At the GGA-PBE level, BiSb3Se2Te4 (Imm2) (remark: doubtful: it includes the strain energy of another functional's geometry) shows a formation energy of 0.01 eV per atom.
According to r²SCAN, IrPtNi6Si8 (Pm, no. 6) (remark: doubtful: it includes the strain energy of another functional's geometry) has a formation energy of -0.53 eV per atom.
At the PBE+U level, KMnF5 (Cmce, no. 64) shows a formation energy of -2.72 eV per atom.
According to GGA-PBEsol, Sr2HfSnO6 (I4/m, no. 87) has a formation energy of -2.94 eV per atom.